At the r2SCAN+rVV10 level, CdH2SBr2 (space group Cmc21) shows a mean atomic volume of 21.4 Å³/atom.
At the r2SCAN+rVV10 level, BiSrNaSe₃ (space group P2₁/m) shows a hole effective mass along [010] of 1.2 m₀, an effective hole mass mh parallel to [101̄] of 1.3 m₀ and a hole effective mass at 19° from [101] of 3.8 m₀.
At the r2SCAN level, Sn₂PO₄Cl (space group Ama2) shows a B0 of 34 GPa.
According to r2SCAN, Ga₂Ir₂Sr (space group P4/nmm) has a width of the hyperbolic region of 0.00 eV and an average interband contribution to Im(ε) in the 800–2500 nm range of 31.
According to r2SCAN, Pd9Al2Sn (space group P4/mmm) has a ρλ figure of merit along the worst transport axis of 13.0 ×10⁻¹⁶ Ω m².
At the HSE06 level, C₁₅H₉BrN₂O (space group P1̄) shows a calculated minimum direct band gap of 2.98 eV and a calculated Eg (with SOC) of 2.94 eV.
According to r2SCAN, Ga₁₂Ni₆Sr (space group R3̄m) has a σ_abs/V for a small spherical nanoparticle in water at λ = 400–700 nm of 12 μm²/μm³ and a σ_abs/V for a small spherical nanoparticle in water at λ = 700–1350 nm of 3.3 μm²/μm³.
At the r2SCAN level, Al₅Rh (space group I4/mcm) shows a L* of 80, a redness (a*) of -1, a CIELAB b* of 2 and a C* value in CIELAB color space of 2.